compound	system	theory	remark	reaction enthalpy at 298 K [eV]
reaction Ru(acac)2(CO)2(g) + 6 Zn(C2H5)2(g) → Ru(s) + 6 Zn(g) + 15 C2H4(g) + 6 CO(g) + 7 H2(g)	acac: acetylacetonate	ωB97M-V with measured sublimation enthalpies	this method missed its lab check	18.16
formation of solid molybdenum from Mo(CO)6(g) and 3 O2(g) with release of 6 CO2(g)	-	ωB97M-V with measured sublimation enthalpies	this method missed its lab check	-15.16
reaction MoO2Br2(g) + 5 SiH2I2(g) → MoSi2(s) + SiBr2(g) + 2 SiO(g) + 5 H2(g) + 10 I(g)	-	CCSD(T) with measured sublimation enthalpies and rev-vdW-DF2's formation energy of the solid	-	17.60
reaction Rh(acac)(cod)(g) + 67/2 H2O2(g) → Rh(s) + 13 CO2(g) + 43 H2O(g)	acac: acetylacetonate, cod: 1,5-cyclooctadiene	ωB97M-V with measured sublimation enthalpies	this method missed its lab check	-109.49